With r2SCAN+rVV10, we obtain for C₁₂H₁₄CoN₄O₅Se₂ (space group P1̄) an elastic stiffness C45 of 0.0 GPa, an elastic stiffness C46 of -0.2 GPa and an elastic stiffness C56 of 0.5 GPa.
Calculations on Sr2NiZnN (space group P4/mmm) with DFT-r2SCAN yield an elastic stiffness C11 of 110 GPa, an elastic stiffness C12 of 19.1 GPa, an elastic stiffness C13 of 28.8 GPa, an elastic stiffness C33 of 203 GPa, an elastic stiffness C44 of 28.5 GPa and an elastic stiffness C66 of 13.8 GPa.